DFT results

When TiAl2O5 (C2/c) is calculated with HSE06, the theoretical least direct gap is 4.41 eV.

We ran G₀W₀@r2SCAN, with spin-orbit coupling where it matters, averaged at 300 K, over all directions on LiNbO3-type MgGeO3 and found that its mean hole mass by G0W0 is 2.51 mₑ.

When Zn3In3Sn2P6 (I-43m) is calculated with r2SCAN, the density is 4.84 g/cm³, the energy above competing phases is 198 meV/atom and the cohesive energy is 2.84 eV/atom.

When NbAc5Co3O13 (P21) (temperature: 300) is calculated with Boltzmann equation in PET-OMat, on a structure that the potential relaxed and DFT didn't, the mean lattice thermal conductivity at 300 K by the Boltzmann equation in a learned potential is 1.03 W/(m K), the lattice thermal conductivity in its best direction at 300 K by the Boltzmann equation in a learned potential is 1.11 W/(m K), the lattice thermal conductivity in its worst direction at 300 K by the Boltzmann equation in a learned potential is 0.94 W/(m K), the ratio of the best direction's lattice thermal conductivity to the worst's at 300 K by the Boltzmann equation in a learned potential is 1.19, the mean lattice thermal conductivity with one isotope of each element at 300 K by the Boltzmann equation in a learned potential is 1.03 W/(m K) and the mean width of the phonons, as a share of their frequency, at 300 K by the Boltzmann equation in a learned potential is 7.27 %.

When PtNiCo (Ama2) is calculated with r2SCAN, the largest atomic moment is 2.17 μB, the magnetisation is 1.00 T, the size of the spin polarisation at Fermi level is 67 % and the lead of parallel spins over the best other order is 104 meV per magnetic atom.

When Os3RuTi4 (P4/mmm) is calculated with the bands' velocities (r2SCAN, with PBEsol's spin-orbit correction), the plasma energy in r2SCAN is 3.33 eV.

We ran r2SCAN on VBiCs2O6 (Pnma) and found that its theoretical band gap is 1.8 eV.

We ran r2SCAN on AlBeCaSiSb (P3m1) and found that its density is 3.46 g/cm³, its energy above competing phases is 120 meV/atom, its cohesive energy is 3.69 eV/atom and its states at Fermi level is 0.03 per eV per atom.

We ran r2SCAN on Al4Cu (I4/mmm) and found that its formation energy is -0.1 eV per atom.

When AlCuSi2As4 (I-42m) (temperature: 300) is calculated with Boltzmann equation in the hybrid HSE06, the mean lattice thermal conductivity in HSE06 at 300 K is 28.7 W/(m K), the lattice thermal conductivity in its worst direction at 300 K by the Boltzmann equation in HSE06 is 24.25 W/(m K), the ratio of the best direction's lattice thermal conductivity to the worst's at 300 K by the Boltzmann equation in HSE06 is 1.28, the mean width of the phonons, as a share of their frequency, at 300 K by the Boltzmann equation in HSE06 is 0.44 % and the share of the lattice thermal conductivity that is tunnelling between modes at 300 K by the Boltzmann equation in HSE06 is 0.38 %.

When Ba3P (R-3m) is calculated with r2SCAN+rVV10, the formation energy is -0.8 eV per atom.

We ran r2SCAN on AlRb5O4 (P21/c) (temperature: 300) and found that its mean lattice thermal conductivity with one isotope of each element at 300 K by the Boltzmann equation in r2SCAN is 0.59 W/(m K), its share of the heat-carrying phonons' scattering that is by four-phonon collisions at 300 K by the Boltzmann equation in r2SCAN is 13.8 % and its free path beyond which half of the heat is carried at 300 K by the Boltzmann equation in r2SCAN is 5.8 nm.